Computed values

Crystal & Space group & Case & Functional & Share of the ballistic conductance carried by surface states (over 75% of their weight within 5 Å of the surface) [%] \\
\hline
hexagonal TaN (tantalum(III) nitride) & P-6m2 & freestanding 3.05-nm-thick (10-10)-oriented thin film, asymmetric slab of 24 atomic layers, Ta-terminated top surface, T = 300 K, transport along [0001], projected onto atomic spheres & r²SCAN & 75 \\